First-principles data

LDA predicts that Na5F3Cl2 (space group R-3m) (at 3 GPa) has a direction-averaged hole mass m_h (harmonic mean) of 1.103 mₑ. GGA-PBEsol gives zinc-blende SiGe (space group F-43m) an average volume per atom of 21 Å3/atom. GGA-PBEsol predicts that NdOCl (space group Cmme) has an a of 5.576 angstrom, a b of 5.605 angstrom, a unit cell dimension c of 6.756 angstrom, a ρ_calc of 6.155 g/cc and an average nearest-neighbor distance of 2.562 angstrom. TASK gives AlInS3 (space group Cm) (uniaxial strain ∥ [010]: -1%) (remark: doubtful) a direction-averaged hole mass m_h (harmonic mean) of 0.833 mₑ.